Computed values

| Compound | Space group | System | Functional | Remark | Result |
|---|---|---|---|---|---|
| VCl3 | R-3 | - | rev-vdW-DF2 | - | density of states within about 0.2 eV of the Fermi level 0.957 states/eV per atom; spin polarisation near the Fermi level 100 %; largest spin moment on one atom 1.846 μB |
| In2OTi6 | P-3m1 | (10-10) surface plane, t_film = 15.2 Å | DFT-PBEsol | - | density of states within about 0.2 eV of the Fermi level 1.217 states/eV per atom |
| L12 CoPt3 | - | (111) surface plane, t_film = 11.1 Å | optB88-vdW | - | density of states within about 0.2 eV of the Fermi level 1.568 states/eV per atom; spin polarisation near the Fermi level -42.87 %; largest spin moment on one atom 2.011 μB |
| Mg13Mn | C2/m | (010) surface plane, t_film = 8.7 Å | DFT-PBEsol | not the ground state | density of states within about 0.2 eV of the Fermi level 0.601 states/eV per atom; largest spin moment on one atom 3.317 μB |
| MgSe3Y2 | I4/mmm | - | DFT-r2SCAN | - | density of states within about 0.2 eV of the Fermi level 0.286 states/eV per atom |
| AlCu2Pt | C2/m | (010) surface plane, t_film = 8.3 Å | DFT-HSE06 | doubtful | density of states within about 0.2 eV of the Fermi level 0.278 states/eV per atom |
| Co4Cu2Ni | R3m | (11-20) surface plane, t_film = 6.1 Å | r2SCAN+rVV10 | - | density of states within about 0.2 eV of the Fermi level 0.673 states/eV per atom; spin polarisation near the Fermi level -58.12 %; largest spin moment on one atom 2.124 μB |
| Co3Ru2 | - | slab cut parallel to the (001) plane, t_film ≈ 13 Å, surface ∥ parent {110}_cubic, outermost Ru → Ir | DFT (LDA) | - | density of states within about 0.2 eV of the Fermi level 1.629 states/eV per atom; spin polarisation near the Fermi level -13.55 %; largest spin moment on one atom 1.221 μB |
| C4Nb4Ti | I4/m | (001) surface plane, t_film = 4.4 Å | r2SCAN+SOC | - | density of states within about 0.2 eV of the Fermi level 0.459 states/eV per atom |
| PdSn2SrZn | - | slab cut parallel to the (100) plane, thickness t ≈ 9 Å (ordered-cell indices), Pt substitution at the outermost Pd sites | DFT-HSE06 | doubtful | density of states within about 0.2 eV of the Fermi level 0.432 states/eV per atom |
| molybdenum borocarbide (Mo2BC) | Cmcm | (001) surface plane, t_film = 9.1 Å | DFT-PBEsol | - | density of states within about 0.2 eV of the Fermi level 0.518 states/eV per atom |
| Zr2RhAu6 | C2/m | (001) surface, 12.5 Å film | DFT-PBEsol | - | density of states within about 0.2 eV of the Fermi level 0.565 states/eV per atom |